Within r2SCAN+rVV10, the band of the bend of OH bonded to Si (mixed with the motion of the slab's own bonds; Si-O stretch of OH bonded to Si; one mode per cell) at the reacting site before the step O-H* + SiMe3(OEt) → O-SiMe3* + EtOH on amorphous SiO2 surface model (OH coverage = 4.1 nm⁻²) (cell covering 1.5 square nanometres) (remark: one small patch, and a learned potential made the glass; less sure, as it couples to atoms that were held) is found to have a relative contribution of the named vibration to the band of 65 %.